When Te on As's site in orthorhombic SiAs2 in Pbam (site 4h at 0.1 0.61 0.5) is calculated with hybrid DFT (HSE06) (remark: further charges may be stable), the ε(0/+) − Ev is 1.10 eV and the Ec − ε(0/+) is 0.39 eV.

We ran r2SCAN with HSE06 band edges on a lanthanum substitutional on calcium (LaCa) in WCaSr2O6 in P21/c (remark: further charges may be stable) and found that its ε(0/+) − Ev is 4.06 eV and its Ec − ε(0/+) is 0.56 eV.

We ran r2SCAN+rVV10 with HSE06 band edges on a silicon monovacancy (VSi) in ScSiTe3 in P-31m (remark: further charges may be stable) and found that its ε(+/2+) − Ev is 0.25 eV, its Ec − ε(+/2+) is 0.99 eV, its ε(0/+) − Ev is 0.47 eV, its Ec − ε(0/+) is 0.77 eV, its ε(2-/0) − Ev is 0.67 eV and its Ec − ε(2-/0) is 0.57 eV.

When Sn vacancy in Mg4SnSe6 in Cc is calculated with hybrid DFT (HSE06) (remark: further charges may be stable), the ε(0/2+) − Ev is 0.84 eV, the Ec − ε(0/2+) is 1.84 eV, the ε(2-/0) − Ev is 1.94 eV and the Ec − ε(2-/0) is 0.75 eV.

We ran hybrid DFT (HSE06) on a bismuth-on-copper antisite (BiCu) in CuBiO2 in P21/m (remark: further charges may be stable) and found that its ε(+/2+) − Ev is 1.78 eV, its Ec − ε(+/2+) is 0.05 eV, its ε(0/+) − Ev is 1.82 eV and its Ec − ε(0/+) is 0.01 eV.

When an antimony substitutional on tellurium (SbTe) in CoGeTe in Pbca is calculated with r2SCAN with HSE06 band edges, the ε(-/0) − Ev is 0.01 eV and the Ec − ε(-/0) is 0.79 eV.

When a tin-on-sulfur antisite (SnS) in SnBaS3 in Pnma (Wyckoff 4c, x = 0.47, y = 0.25, z = 0.1) is calculated with DD-RSH-CAM (remark: further charges may be stable), the ε(2-/-) − Ev is 1.83 eV and the Ec − ε(2-/-) is 0.20 eV.

When a fluorine monovacancy (VF) in BiAgF4 in P4/mmm is calculated with r2SCAN with HSE06 band edges, the ε(-/+) − Ev is 2.96 eV and the Ec − ε(-/+) is 0.85 eV.

When a fluorine substitutional on oxygen (FO) in quartz-type germanium dioxide is calculated with hybrid DFT (HSE06), the ε(-/+) − Ev is 4.24 eV and the Ec − ε(-/+) is 1.22 eV.

When a carbon substitutional on oxygen (CO) in La2O4 in C2/m (Wyck. 4i, x/a = 0.43, y/b = 0, z/c = 0.57) is calculated with r2SCAN with HSE06 band edges, the ε(2-/-) − Ev is 4.20 eV and the Ec − ε(2-/-) is 1.08 eV.

When the vacancy–carbon complex (VO–CO) in monoclinic zirconia in P21/c is calculated with DFT (r2SCAN) (remark: C_O–v_O(+8) is lower with its parts further apart; the host may rearrange around C_O–v_O(+8); C_O–v_O(+8) may not be converged; C_O–v_O(+6) may not be converged), the ε(6+/8+) − Ev is 0.59 eV.

We ran hybrid DFT (HSE06) on an oxygen monovacancy (VO) in ceria (CeO2) (remark: a lower state of v_O(0) may be missing; a lower state of v_O(+1) may be missing) and found that its ε(0/+) − Ev is 2.91 eV and its Ec − ε(0/+) is 0.61 eV.

We ran r2SCAN with HSE06 band edges on a selenium substitutional on phosphorus (SeP) in Sr3P14 in P21/c (reduced coordinates (0.43, 0.55, 0.82), position 4e) (remark: further charges may be stable) and found that its ε(0/+) − Ev is 1.56 eV, its Ec − ε(0/+) is 0.98 eV, its ε(-/0) − Ev is 1.80 eV and its Ec − ε(-/0) is 0.74 eV.

We ran r2SCAN+rVV10 with HSE06 band edges on a barium monovacancy (VBa) in InBiBa2S5 in Cmc21 (Wyckoff position 4a (0, 0.13, 0.37)) (remark: further charges may be stable) and found that its ε(2-/2+) − Ev is 0.68 eV and its Ec − ε(2-/2+) is 1.60 eV.

We ran r2SCAN+rVV10 with HSE06 band edges on a nitrogen substitutional on selenium (NSe) in Al2Ag2TeSe3 in C2 (Wyckoff position 2b at (0, 0.74, 0.5)) and found that its ε(-/0) − Ev is 0.09 eV and its Ec − ε(-/0) is 2.10 eV.

When the nitrogen–nitrogen complex (NO–NO) in IGZO in P2/m (chemically ordered alloy) is calculated with hybrid DFT (HSE06), the ε(+/2+) − Ev is 2.04 eV, the Ec − ε(+/2+) is 0.95 eV, the ε(-/+) − Ev is 2.15 eV, the Ec − ε(-/+) is 0.83 eV, the ε(2-/-) − Ev is 2.33 eV and the Ec − ε(2-/-) is 0.66 eV.